compound; system; theory; remark; result
bare GaN(10-10) surface; Ti atom (bonded to 4 Cl, and to 2 N of the surface) of intact adsorbed TiCl4, θ = 1.01 nm⁻²; r2SCAN ΔSCF on r2SCAN+rVV10 geometries; "not checked against measurements; partly dissociated, with a bond stretched by over 18%; less sure for a transition metal in a compound"; Ti 2p3/2 XPS shift due to initial-state effects, relative to Ti with 4 bonded Cl neighbors in TiCl₄ vapor -0.28 eV
bare rutile-phase TiO₂ (110) substrate; "surface Ti atom (bonded to 5 O, and to N of the adsorbate; 1.0 Å below the adsorbate-free surface's top heavy atom) beside the adsorbed product of the step NH3 → NH2* + H* (NH3 dissociates at a bond to H), θ = 0.87 nm⁻²"; r2SCAN ΔSCF on r2SCAN+rVV10 geometries; "the product may have lower forms; less sure for a transition metal in a compound"; initial-state term of ΔEB(Ti 2p3/2) relative to the substrate line -0.08 eV
amorphous HfO2 with 6.7 OH per nm²; Ti atom (bonded to 4 O, and to 2 O of the surface) of intact adsorbed Ti(OMe)4, coverage 0.84 per nm²; r2SCAN ΔSCF on r2SCAN+rVV10 geometries; "not checked against measurements; one small patch, and a learned potential made the glass; a bond of the surface opens; less sure for a transition metal in a compound"; initial-state part of the Ti 2p3/2 shift (relative to Ti bonded to 4 O in gaseous Ti(OMe)4) 1.21 eV